DFT results

With r2SCAN meta-GGA, we obtain for C at the As position (C$_{As}$) in cubic BAs [F$\bar{4}$3m] a Q$_{Bader}$(C), q = -1 of -1.89 e. With LAK on r2SCAN geometries, we obtain for a Ga atom (with a share of the trapped electrons; neighbours O at 1.89, 1.93 and 1.98 Å; nearest metal Zn at 2.56 Å; 1.68 Å from the defect) at an O vacancy (charge 0; the missing O was bonded to 1 In, 1 Ga and 2 Zn; nearest metals Zn at 1.7 Å, Zn at 1.7 Å, Ga at 1.7 Å, In at 2.4 Å and In at 3.4 Å) in a-InGaZnO$_{4}$ obtained at a quenching rate of 270 K ps⁻¹ (remark: such values missed their lab check; a learned potential made the glass; includes a lasting rearrangement of the glass) a ⁷¹Ga quadrupolar coupling constant C_Q of 34.2 MHz and an electric-field-gradient (EFG) asymmetry η of 0.31.